Simulation summary

compound	symmetry	system	method	remark	result
gaseous Sn(OH)(dmap)	-	name: (1-dimethylamino-2-propoxo)(hydroxo)tin	binary-encounter-Bethe (BEB) theory on Hartree-Fock orbitals with an ωB97M-V threshold	not checked against measurements	total electron-impact ionization cross section at 70 eV 21.5 Å²; total electron-impact ionization cross section at 100 eV 21.2 Å²; total electron-impact ionization cross section at 200 eV 17.1 Å²; total electron-impact ionization cross section at 500 eV 10.1 Å²; total electron-impact ionization cross section at 1000 eV 6.17 Å²
RuAl(110) (clean surface)	-	O atom (in CO; bonded to C) of reacted Co(CO)3(NO) (split into C2CoNO3 (on Al and Ru) and CO (on Ru)), coverage 1.00 per nm²	r2SCAN ΔSCF on r2SCAN+rVV10 geometries	its lab check passed, but had no case like this; other products may be lower	O 1s core-level binding energy (CLBE, Fermi-level reference, aligned to one measured peak) 531.69 eV
reaction Ru(C6H6)(chd)* → Ru(cyclo[CCHCHCHCHCH])(chd)* + H* on Ru(0001) precovered with 3.8 CO per nm²	-	1.59 nm² cell, chd: 1,3-cyclohexadiene	r2SCAN+rVV10//rev-vdW-DF2	this method puts whole depositions too far uphill	energy of reaction with all species adsorbed separately -2.38 eV
reaction CoF(CO)₂(g) + e⁻ → Co(CO)₂⁻(g) + F(g)	-	-	B2GP-PLYP-D3(BJ)//ωB97X-D3(BJ)	not checked against measurements; spin-contaminated; a ground state's spin is unsure	thermodynamic threshold energy at 0 K 4.01 eV
atomic H adsorbed on 4H-SiC(0001), with one H on each top Si atom	-	coverage 1.02 per nm², reacted: H2 (with H from the surface, unbound)	ωB97M-V//r2SCAN+rVV10	not checked against measurements; other products may be lower	E_ads for reactive adsorption from the gas phase (negative if exothermic) -0.53 eV
a-Al₂O₃ (7.2 OH/nm²)	-	C atom (in a molecule with no bond to the surface; bonded to 2 O and C) of intact adsorbed CF3COOH, coverage 0.90 per nm²	HSE06 ΔSCF on r2SCAN+rVV10 geometries	its lab check passed, but had no case like this; one small patch, and a learned potential made the glass; the surface is metastable, as it has a lower form; at best metastable, as a reacted form is lower; less sure, as electrons probably drifted into a level that the hole pulls down	C 1s binding energy (referenced to the vacuum level of the adsorbate-free surface, calibrated to one measured line) 294.99 eV
aqueous cleavage of the Hf-O bond of Hf(OH)3-OZr(OH)3 (a cluster model of doped or mixed HfO2) by HF with H3O⁺	-	3 further explicit waters, etchant at 1 mol/L, its parts already together, a second alternative to the lowest path found, a path on which the metal first binds the new group	r2SCAN-D4/SMD//B3LYP-D4	this method missed its lab check; the metal has fewer neighbors than in many solids, so may react far more easily than its film; the metal may hold too few waters; ωB97M-V's barriers on metals are below measured ones; forms with a further bridge, which can be much lower, were left out	ΔG‡ at 25 °C (maximum rise in G from the reactants or any prior minimum) 70.8 kJ mol⁻¹
InGaZnO₄ quenched into the amorphous state at 270 K ps⁻¹	-	Ga atom (with a share of the trapped electrons; neighbours O at 1.84, 1.91 and 1.95 Å; nearest metal Ga at 2.46 Å; 3.04 Å from the defect) at interstitial H (charge -1; as a hydroxyl; nearest metals Zn at 2.6 Å, In at 2.6 Å, In at 2.7 Å, Ga at 3.0 Å and In at 3.4 Å)	r2SCAN ΔSCF	not checked against measurements; a learned potential made the glass; metals trap two of the electrons, and in HSE06 such forms are almost never as stable as charge +1; without the cell's charged background, about 0.2 eV higher per unit of positive charge	gallium 2p core-level binding energy minus its mean value in the film without defects -0.25 eV
zirconium	P6₃/mmc	migration of the nickel interstitial	r²SCAN	not checked against measurements; activation energies built on it missed their lab check	activation energy for migration in three dimensions 0.29 eV
O vacancy holding two H in amorphous In-Ga-Zn oxide (In:Ga:Zn = 1:2:1)	-	mean over sites	HSE06 (relaxed in HSE06)	a learned potential made the glass; not checked against measurements	lowest single-hop activation energy Ea for hydroxyl formation by one of two metal-bound H, the other staying on a metal (charge 0) 1.16 eV; lowest Em for one H jump from metal to metal, charge 0 0.67 eV
Mg at the Σ7 (321)[1̄11] symmetric tilt grain boundary in bcc Mo	-	one solute atom per 0.93 nm²	RPBE	the same calculation in r2SCAN missed its lab check	ΔE_seg for the most stable segregation site, bulk Mo substitutional reference (negative = attractive) -0.51 eV
A-lanthanum oxide	-	pair made of a nitrogen-for-oxygen substitution and a lanthanum vacancy, charge +1, spin 1/2, on the O site with 4 La at a mean 2.39 Å, about C1 symmetry, nucleus: O with 1 N at 1.36 Å and 3 La at 2.59 to 2.67 Å, 1.36 Å from the atom with the most spin	r2SCAN on HSE06 geometries	-	¹⁷O quadrupolar coupling constant CQ -11.3 MHz; N↑ − N↓ in the atom's Voronoi cell 0.165 electrons
wurtzite gallium nitride	P6₃mc	migration of the hydrogen interstitial, path: the lowest for long-range travel within one plane, charge +1	r²SCAN	a rival form or path lies close; not checked against measurements	minimum eigenvalue of ΔPij = Pij(saddle) − ⟨Pij(ground state)⟩, averaged over orientations, P being the elastic dipole tensor (positive for expansion) -10.8 eV; intermediate principal value of the saddle-point elastic dipole tensor relative to the orientation-averaged ground state (positive = expansive) -5.0 eV; ΔP_max, largest principal elastic dipole of the transition state after subtracting the orientation-averaged ground-state dipole (positive for dilatation of the crystal) -0.2 eV
an O vacancy near the interface of amorphous Al2O3 on amorphous InGaZnO4	-	3.2 Å into the amorphous Al2O3 from interface 1, at a site bonded to 4 Al, Fermi level at the VBM of amorphous InGaZnO4, against O2 molecules	HISS	one site in one model; the defect moves or rebonds away from this site; a lower structure may be missing; not checked against measurements	defect formation energy in charge state +2 -1.93 eV
TiCl4 adsorbed on bare zinc-blende ZnS(110)	-	coverage 0.82 per nm², intact	r2SCAN+rVV10	-	total Bader charge summed over the adsorbate atoms, net of nuclear charge -0.16 e; vacuum level shift ΔE_vac due to adsorption 0.18 eV
a 4-atom Al cluster on bare WC(0001), ending in W	-	unreacted with the surface	RPBE	the same calculation in r2SCAN+rVV10 missed its lab check; a larger cell may hold a lower, longer shape	energy of the heaped or upright form less the flat-lying form 1.33 eV